Calculated properties

With r2SCAN+rVV10, we obtain for methoxo(methyl)bis(methylcyclopentadienyl)hafnium adsorbed on a full inhibitor layer of butylphosphonic acid (bound by BuPO3H2 → PC4H10O3* + ½ H2; 5.4 per nm²) on bare W(110) (1.48 nm² cell) (remark: not checked against measurements) a non-dissociative adsorption energy (negative if bound) of -0.63 eV.
With HSE06-D3(BJ)//r2SCAN+rVV10, we obtain for Mo(CO)6 adsorbed on a full inhibitor layer of benzotriazole (bound by benzotriazole + OH* → C6H4N3* + H2O; 3.6 per nm²) on non-crystalline Al2O3 with 7.2 surface OH groups per square nanometer (1.11 nm² surface unit cell) (remark: not checked against measurements; one patch of a glass that a learned potential made; the slab has a lower form) a non-dissociative adsorption energy (negative if bound) of -0.64 eV.
Calculations on bis(ethylcyclopentadienyl)ruthenium adsorbed on a full inhibitor layer of CF3COOH (bound by CF3COOH + OH* → C2O2F3* + H2O; 3.4 per nm²), less one molecule per cell, on non-crystalline SiO2 with 4.1 surface OH groups per square nanometer (1.45 nm² surface unit cell) with rev-vdW-DF2//r2SCAN+rVV10 (remark: not checked against measurements; one patch of a glass that a learned potential made; the slab has a lower form) yield a non-dissociative adsorption energy (negative if bound) of -0.72 eV.
Calculations on bis(tert-butylimido)bis(dimethylamido)molybdenum adsorbed on a full inhibitor layer of acetylacetone (enol) (bound by Hacac → C5H7O2* + ½ H2; 3.3 per nm²) on bare (110) face of molybdenum (1.54 nm² surface unit cell) with r2SCAN+rVV10 (remark: not checked against measurements) yield a non-dissociative adsorption energy (negative if bound) of -0.79 eV.
With optB88-vdW//r2SCAN+rVV10, we obtain for MoO2Cl2 adsorbed on a full inhibitor layer of methanesulfonic acid (bound by MeSO3H + NH2* → CH3SO3* + NH3; 3.4 per nm²), less one molecule per cell, on amorphous Si3N4 with 4.3 NH2 and 4.3 NH per 100 Å² of surface (1.16 nm² surface unit cell) (remark: not checked against measurements; one patch of a glass that a learned potential made; the slab has a lower form) a non-dissociative adsorption energy (negative if bound) of -1.11 eV.
Calculations on phenylphosphonic acid adsorbed on bare (111) face of copper (0.88 nm² surface unit cell) with RPBE//r2SCAN+rVV10 (remark: not checked against measurements) yield a non-dissociative adsorption energy (negative if bound) of 0.47 eV.
With rev-vdW-DF2//r2SCAN+rVV10, we obtain for tricarbonyl(trimethylenemethane)ruthenium adsorbed on fluorine-terminated TiN(111) with fluorine on every site that the next nitrogen layer would occupy (0.93 nm² surface unit cell) (remark: not checked against measurements) a non-dissociative adsorption energy (negative if bound) of -0.31 eV.
Calculations on MoCl5 adsorbed on chlorinated (-111) surface of monoclinic HfO2 with terminal and bridging Cl coverages of 2.3 and 6.9 nm⁻², respectively (1.31 nm² surface unit cell) with r2SCAN+rVV10 (remark: not checked against measurements; includes the strain of a crowded layer) yield a non-dissociative adsorption energy (negative if bound) of -0.58 eV.
Calculations on aniline adsorbed on H-passivated Si(110) with a single H bonded to every outermost Si atom (1.25 nm² surface unit cell) with rev-vdW-DF2//r2SCAN+rVV10 (remark: not checked against measurements) yield a non-dissociative adsorption energy (negative if bound) of -0.48 eV.
Calculations on bis(ethylcyclopentadienyl)ruthenium adsorbed on a full inhibitor layer of methanesulfonic acid (bound by MeSO3H → CH3SO3* + ½ H2; 5.7 per nm²) on bare (0001) face of ruthenium (1.57 nm² surface unit cell) with r2SCAN+rVV10 (remark: not checked against measurements; the reference layer relaxed to a lower form) yield a non-dissociative adsorption energy (negative if bound) of -0.84 eV.